DFT results

the learned potential PET-OMATPES, at its own relaxed structure and not DFT's gives Ca6Mg14Ni9 [Fm-3m] a V0 (MLIP-relaxed structure) of 19.63 Å³/atom, a MLIP formation energy (MLIP-relaxed structures) of -0.052 eV/atom and a MLIP energy above competing phases (MLIP-relaxed structures) of 85 meV/atom.